Be (space group P63/mmc) by GGA-PBE => density of electronic states g(E) within roughly 0.2 eV on either side of the Fermi level 0.067 states/eV per atom
ScBiTi2O6 (space group P4/mmm) by r²SCAN => density of electronic states g(E) within roughly 0.2 eV on either side of the Fermi level 0.815 states/eV per atom, largest local magnetic moment (spin contribution) 0.000 μB
TaVN2 (space group P4/mmm) by GGA-PBE (remark: doubtful) => density of electronic states g(E) within roughly 0.2 eV on either side of the Fermi level 0.753 states/eV per atom
Pd4GeTi (space group P-6m2), on the lattice of Pd4GeSn by PBE+rVV10L => density of electronic states g(E) within roughly 0.2 eV on either side of the Fermi level 0.771 states/eV per atom
TaWMoP3 (space group Cm), -1% biaxial strain in the (100) plane by LDA => density of electronic states g(E) within roughly 0.2 eV on either side of the Fermi level 0.491 states/eV per atom
FeMn2CGe (space group P4/mmm), on the lattice of FeMn2CSn by GGA-PBE => density of electronic states g(E) within roughly 0.2 eV on either side of the Fermi level 0.902 states/eV per atom, spin polarization P close to the Fermi level -9.30 %, largest local magnetic moment (spin contribution) 1.440 μB
α-Fe by LDA => density of electronic states g(E) within roughly 0.2 eV on either side of the Fermi level 0.989 states/eV per atom, avg. Fermi velocity vF 4.132 10⁵ m/s, spin polarization P close to the Fermi level 40.77 %, largest local magnetic moment (spin contribution) 2.083 μB [expt.: ordered moment = 2.175 μB (α, for Fe, 300 K, spin moment)]
beta-Sn (space group I41/amd) by WC => density of electronic states g(E) within roughly 0.2 eV on either side of the Fermi level 0.471 states/eV per atom, avg. Fermi velocity vF 12.84 10⁵ m/s
RuFe (space group Cmmm) by vdW-DF2 => density of electronic states g(E) within roughly 0.2 eV on either side of the Fermi level 1.273 states/eV per atom, avg. Fermi velocity vF 3.959 10⁵ m/s, spin polarization P close to the Fermi level 0.62 %, largest local magnetic moment (spin contribution) 2.518 μB
Li3Al2 (space group R-3m), (11-20) biaxial strain, ε = +3.6% by PBE+D3 => density of electronic states g(E) within roughly 0.2 eV on either side of the Fermi level 0.200 states/eV per atom
Ru6CN2 (space group P312), at the lattice parameters of Ta6CN2 by r²SCAN => density of electronic states g(E) within roughly 0.2 eV on either side of the Fermi level 1.306 states/eV per atom
cubic Laves phase ZrV2 by GGA-PBE => density of electronic states g(E) within roughly 0.2 eV on either side of the Fermi level 2.109 states/eV per atom
MnP-type NiSi (space group Pnma), +0.5% [010] uniaxial strain by LDA (VWN) => density of electronic states g(E) within roughly 0.2 eV on either side of the Fermi level 0.253 states/eV per atom
rocksalt CdSe by GGA-PBEsol (remark: doubtful) => density of electronic states g(E) within roughly 0.2 eV on either side of the Fermi level 0.202 states/eV per atom
VCo2Pb (space group Fm-3m) by GGA-PBE => density of electronic states g(E) within roughly 0.2 eV on either side of the Fermi level 1.001 states/eV per atom, avg. Fermi velocity vF 1.451 10⁵ m/s, spin polarization P close to the Fermi level 88.21 %, largest local magnetic moment (spin contribution) 1.025 μB
PtNi3Si4 (space group R3) by LDA => density of electronic states g(E) within roughly 0.2 eV on either side of the Fermi level 0.370 states/eV per atom
CrCuAs (space group P-62m) by LDA (remark: not the ground state) => density of electronic states g(E) within roughly 0.2 eV on either side of the Fermi level 0.474 states/eV per atom, spin polarization P close to the Fermi level 34.94 %, largest local magnetic moment (spin contribution) 3.746 μB
ordered Hf0.75Zr0.25 (space group Pmm2) by GGA-PBE => density of electronic states g(E) within roughly 0.2 eV on either side of the Fermi level 0.816 states/eV per atom, avg. Fermi velocity vF 3.312 10⁵ m/s
TaN (space group P63/mmc) by GGA-PBE => density of electronic states g(E) within roughly 0.2 eV on either side of the Fermi level 0.233 states/eV per atom
Ti2HfCN2 (space group I4/mmm) by AM05 => density of electronic states g(E) within roughly 0.2 eV on either side of the Fermi level 0.361 states/eV per atom
Ga5P2Bi3 (space group Imm2), (100) biaxial strain, ε = -4.5% by GGA-PBE (remark: doubtful) => density of electronic states g(E) within roughly 0.2 eV on either side of the Fermi level 0.094 states/eV per atom
D022 VAl3 by r²SCAN (remark: doubtful) => density of electronic states g(E) within roughly 0.2 eV on either side of the Fermi level 0.157 states/eV per atom
ordered Sn0.5Si1.5GeC (space group Pmm2) by PBE+D3 => density of electronic states g(E) within roughly 0.2 eV on either side of the Fermi level 0.228 states/eV per atom
Be3Al (space group P-6m2) by GGA-PBE => density of electronic states g(E) within roughly 0.2 eV on either side of the Fermi level 0.318 states/eV per atom, avg. Fermi velocity vF 8.222 10⁵ m/s